First-principles data

compound, symmetry, functional, HSE06 adsorption energy of NH₃ [eV]
(102)-oriented tetragonal ordered In₀.₇₅Ga₀.₂₅Sb surface, No. 121, the study of adsorption in HSE06 (starting from r2SCAN+rVV10's structures), -0.92